MoReS3Se in Pmm2, no. 25, ε_biax = -2.4% in the (010) plane by rev-vdW-DF2 → D(E) averaged from about 0.4 eV below to about 0.4 eV above EF 0.385 states/eV per atom, total energy per atom referenced to zero strain 12.83 meV per atom, half-trace of the in-plane stress tensor (compression negative) -4.905 GPa
Fe6CuSn4 in R-3m, no. 166, pressure: 20 GPa by PBEsol → D(E) averaged from about 0.4 eV below to about 0.4 eV above EF 0.701 states/eV per atom, spin polarization near EF -34.01 %, largest on-site spin moment 1.909 μ_B
PdAuCu2Sn2 in Cmmm, no. 65 by PBE (remark: doubtful) → D(E) averaged from about 0.4 eV below to about 0.4 eV above EF 0.335 states/eV per atom
NbWMo2S8 in Cm, no. 8, uniaxial strain ∥ [010]: +2.4%, transverse dimensions constant by LDA (remark: doubtful: the average over energy may be far from the value at the Fermi level itself, and can even change the other way) → D(E) averaged from about 0.4 eV below to about 0.4 eV above EF 0.229 states/eV per atom
ZrNbRu2Si2 in Pm, no. 6, ε_[100] = -1%, uniaxial by PBE → D(E) averaged from about 0.4 eV below to about 0.4 eV above EF 0.622 states/eV per atom, total energy per atom referenced to zero strain 1.030 meV per atom, tension-positive uniaxial stress -2.131 GPa
Ag12Sn3Sb in Pmm2 by LDA → D(E) averaged from about 0.4 eV below to about 0.4 eV above EF 0.266 states/eV per atom
Ga3NPAs in Cm, no. 8, ε_biax = +1% in the (001) plane, all other strains zero by PBE → D(E) averaged from about 0.4 eV below to about 0.4 eV above EF 0.030 states/eV per atom
Ca2Ni6P5 in I4/mmm, no. 139 by r2SCAN → D(E) averaged from about 0.4 eV below to about 0.4 eV above EF 0.525 states/eV per atom
ordered Ta0.25Nb0.75S1.75Te0.25 in Cm, no. 8 by vdW-DF-cx → D(E) averaged from about 0.4 eV below to about 0.4 eV above EF 0.661 states/eV per atom
C5Si7 in P3m1, no. 156 by PW91 → D(E) averaged from about 0.4 eV below to about 0.4 eV above EF 0.186 states/eV per atom
MnSnN2 in C2/m, no. 12, ε_biax = +2.4% in the (010) plane by PBE → D(E) averaged from about 0.4 eV below to about 0.4 eV above EF 0.089 states/eV per atom, largest on-site spin moment 4.307 μ_B, total energy per atom referenced to zero strain 13.13 meV per atom, half-trace of the in-plane stress tensor (compression negative) 7.379 GPa
Ti3VSi8 in C222, no. 21, ε_biax = +2% in the (001) plane, all other strains zero by PBEsol → D(E) averaged from about 0.4 eV below to about 0.4 eV above EF 0.358 states/eV per atom, total energy per atom referenced to zero strain 13.73 meV per atom, half-trace of the in-plane stress tensor (compression negative) 7.779 GPa
Ir4CoCu4Al7 in Cmm2, no. 35, ε_biax = -2.25% in the (100) plane by PBEsol → D(E) averaged from about 0.4 eV below to about 0.4 eV above EF 0.426 states/eV per atom, spin polarization near EF -38.28 %, largest on-site spin moment 1.559 μ_B
HfCo6Ge4Si2 in P-6m2, no. 187 by TPSS → D(E) averaged from about 0.4 eV below to about 0.4 eV above EF 0.610 states/eV per atom
ordered PtSe1.5Te0.5 in P-3m1, no. 164, ε_biax = -1% in the (0001) plane by LDA → D(E) averaged from about 0.4 eV below to about 0.4 eV above EF 0.326 states/eV per atom
ordered WGe0.8Si1.2 in Cm, no. 8, ε_biax = +2% in the (001) plane, all other strains zero by r2SCAN → D(E) averaged from about 0.4 eV below to about 0.4 eV above EF 0.152 states/eV per atom